slab model of the orthorhombic Pca21 ZrO2 (001) surface (free-standing, 8 cation layers), c as the polar axis, unpassivated, surface polarity assigned as cleaved by HSE06 on r2SCAN+rVV10 geometries (remark: not checked against measurements; the film left that phase as it relaxed, and what it became depends on the search; the k-mesh can miss a band edge) => ionisation energy EI on the P+ side 8.07 eV, ionization energy (IE) at the face with negative polarization charge 8.12 eV, EA of the positively polarized surface 3.07 eV, depth of the conduction band minimum below the vacuum level of the negative polar face 3.11 eV, calculated electronic band gap (counting any surface states) 5.00 eV